First-principles data

[DFT (r2SCAN)] tetragonal Hf6ZnGa in P4/mmm, No. 123: heat of formation = -0.17 eV atom⁻¹
[DFT (r2SCAN)] orthorhombic La3ScIn2 in Ibam, No. 72: local magnetic moment on Sc = 0.46 Bohr magnetons, local magnetic moment on In = -0.06 Bohr magnetons
[DFT (r2SCAN)] tetragonal Y5Ga2Al in I4/mcm, No. 140: plasma frequency ω_p = 1.81 eV, RMS Fermi velocity = 2.28 ×10⁵ m/s, resistivity–mean free path product (ρλ) = 37.5 ×10⁻¹⁶ Ω m², minimum plasma frequency = 1.49 eV, highest plasma frequency ω_p in any direction = 1.95 eV, resistivity × MFP along the best axis = 32.6 ×10⁻¹⁶ Ω m²
[hybrid DFT (HSE06)] monoclinic Fe(VO)2(PO4)2 in P21/c, No. 14: calculated direct band gap = 2.33 eV
[DFT (r2SCAN)] orthorhombic CuAuAl2 in Pmm2, No. 25: volume per atom = 14.9 A^3/atom
[GW (G₀W₀@r²SCAN)] Ca3Al2As4 in C2/c: calculated band-gap energy = 2.21 eV
[r²SCAN+rVV10] orthorhombic NbClF8 in Pcca, No. 54: mean Bader atomic volume of niobium = 8.6 Å3, mean Bader atomic volume of chlorine = 13.7 Å3, mean Bader atomic volume of fluorine = 15.1 Å3
[r²SCAN+U] Ba3MnSn2O9 in P-3m1: Bader partial charge averaged over Ba sites = 1.58 e, Bader partial charge averaged over Mn sites = 2.03 e, Bader partial charge averaged over Sn sites = 2.57 e, Bader partial charge averaged over O sites = -1.32 e